DFT results

Crystal  Symmetry  System  Method  Average outward movement of the atoms coordinating the defect site [Å]  Largest displacement magnitude among host-lattice atoms [Å]
TaVO5  P4/nmm, No. 129  neutral vanadium vacancy (Vac_V), supercell size: 28 atoms  DFT-PBEsol  -0.178  0.335